Calculated properties

Crystal & Case & Method & Remark & Result \\
\hline
gaseous AlH2Cl⁻ & doublet, anion of: chlorodihydridoaluminium & ωB97X-D3(BJ) & - & harmonic vibrational frequency of mode 1 of 6 (ascending order) 390 cm-1; harmonic vibrational frequency of mode 2 of 6 (ascending order) 517 cm-1; harmonic vibrational frequency of mode 3 of 6 (ascending order) 618 cm-1; harmonic vibrational frequency of mode 4 of 6 (ascending order) 747 cm-1; harmonic vibrational frequency of mode 5 of 6 (ascending order) 1717 cm-1; harmonic vibrational frequency of mode 6 of 6 (ascending order) 1721 cm-1 \\
gas-phase dissociation AlCp⁺ → Al + Cp⁺ & - & ωB97M-V//ωB97X-D3(BJ) & not checked against measurements & ΔE$_{diss}$(0 K) 4.73 eV \\